Simulation summary

compound, system, theory, remark, result
Si(100)(2×1) with two F atoms per dimer (one on each Si), "etch step F(g) → F (on the site's own Si), with the surface's Si-Si parted (the first reaction of F• near the Si-Si dimer bond of (*Si)2(*SiF)SiF; biaxially strained by -2%), 1.14 nm² supercell", r2SCAN+rVV10, the etchant has already bound at the start; the saddle may be that of another motion, change in the slab's outward dipole per simulation cell on going from the unreacted surface to the saddle point -0.03 e Å; transition-state Hirshfeld charge of the reacting silicon atom 0.24 e; transition-state Hirshfeld charge of the reacting fluorine atom -0.14 e
amorphous InZnO_x (In/Zn = 2/1), "Zn atom (bonded to 5 O; 2.73 Å from the defect) at interstitial H (charge +1; as a hydroxyl; nearest metals In at 2.5 Å, In at 2.6 Å, Zn at 2.7 Å, In at 2.8 Å and Zn at 2.9 Å)", r²SCAN, such values missed their lab check; a learned potential made the glass, zinc-67 quadrupolar coupling C_Q -17.7 MHz; quadrupolar asymmetry 0.24
the reaction AlCpI2* → AlCpI* + I* on Al-terminated D023-ZrAl3(110), -, harmonic transition-state theory on optB88-vdW//rev-vdW-DF2, the same calculation in rev-vdW-DF2 missed its lab check on barriers, "log10 of the rate constant of the forward reaction in s⁻¹ at 200 °C 11.6; log10 of the rate constant of the forward reaction in s⁻¹ at 300 °C 11.8; log10 of the rate constant of the forward reaction in s⁻¹ at 400 °C 11.9; log10 of the reverse rate coefficient in s⁻¹ per surface site at 300 °C, for unit coverages of the reacting species 9.2; log10 of the reactive uptake coefficient per gas-surface collision at T = 300 °C 0.0"
low-density amorphous InGaZnO4 (4.75 g/cm³), "O atom (of a hydroxyl; neighbours In at 2.18 Å (which has 5 O), In at 2.26 Å (5 O), In at 2.28 Å (5 O); H at 0.999 Å; 1.0 Å from the defect) at interstitial H (charge +1; as a hydroxyl; nearest metals In at 2.5 Å, In at 2.5 Å, Zn at 2.6 Å, In at 2.7 Å and In at 2.7 Å), convolved with a 1 eV broadening function, energies calibrated on the observed peak of ZnO", r2SCAN with half a core hole, not checked against measurements; a learned potential made the glass, O K-edge absorption cross section at the 1st of 2 peaks 0.68 Mb; O K-edge XAS intensity at the top of peak 2 of 2 (as a cross section) 1.38 Mb
wurtzite gallium(III) nitride, "pair made of gallium-site manganese and a missing nitrogen atom (Mn_Ga–V_N), charge +2, spin 3/2, about Cs symmetry, nucleus: Ga with 4 N at 1.93 to 1.98 Å, 3.08 Å from the atom with the most spin, mean of 2 alike", PBEsol on HSE06 geometries, may be spin-contaminated; the isotropic part lacks core polarization, "isotropic hyperfine parameter a(⁶⁹Ga) 17.9 MHz; b(⁶⁹Ga) (axial hf term, A∥ = a + 2b) 1.70 MHz"
Al-doped monoclinic ZrO2 (P21/c) with Al on 12.5% of cation sites and charge-compensating vacancies on 3.12% of O sites, "epitaxially strained to the (111) plane of the polar phase at +2% biaxial strain, in its own lowest-energy orientation, single Zr28Al4O62 SQS", r2SCAN+rVV10, not checked against measurements; the polar phase is strongly distorted, energy relative to the polar orthorhombic Pca2_1 film 15.6 meV per formula unit
hydrogenated a-C containing 36 atom % H (C96H54 supercell), "reaction C=C + HBr → C(Br)-CH of one molecule with one C=C bond, arithmetic mean across 3 typical bonds", rev-vdW-DF2 on r2SCAN+rVV10 geometries, the same calculation in r2SCAN+rVV10 missed its lab check on reaction energies; the glass is a bond-switching model; many such bonds gave no path, reaction energy relative to the gas-phase molecule and the pristine glass (negative = exothermic) 1.23 eV
the gas-phase silylation TaI5 + Si2Cl6 → Ta(SiCl3)I4 + SiCl3I, -, PBE0-D3(BJ)//ωB97X-D3(BJ), not checked against measurements; an atom bridges the metal and another atom in the product, reaction enthalpy ΔHr (298 K) 30.1 kJ/mol